Computed values

According to r²SCAN+U, FePdF5 (C2/c) has a ΔH_f of -2.07 eV per atom. At the r2SCAN level, Co2PrAs2 (I4/mmm) shows a ΔH_f of -0.73 eV per atom. At the r²SCAN+U level, bismuth nickelate (R3) shows a V/N of 12.3 Å3/atom. At the r2SCAN level, Ti2Hf2ScAuBa6O18 (I4/mmm) shows a shear modulus μ of 101 GPa and a Young modulus of 251 GPa. According to r2SCAN, HfK5O3N (Pbca) has a calculated direct band gap of 1.69 eV. At the r2SCAN level, InTi3N3 (Pmmn) shows a V/N of 12.2 Å3/atom. At the r²SCAN+U level, Fe(BF4)F (C2/c) shows a ρ of 2.93 g cm⁻³ and an E_hull (compound itself excluded from the hull) of 5 meV atom⁻¹. According to r2SCAN, Sc5Pt2Sb (I4/mcm) (no spin) has a ΔH_f of -1.04 eV per atom. At the r2SCAN level, Al2Co (P-1) (without spin polarization) shows a ΔH_f of -0.34 eV per atom. According to r2SCAN, CoFe3Sc2 (P6_3/mmc) has a B_0 of 123 GPa. According to r2SCAN, TlGeSe3 (P1) has a net magnetic moment μ of 0.00 μB/atom. According to r2SCAN, TiCrN (P4/nmm) has a ρ of 5.87 g cm⁻³, an E_hull (compound itself excluded from the hull) of 58 meV atom⁻¹, an atomisation energy per atom of 5.56 eV per atom and a N(E_F) of 0.24 per eV per atom.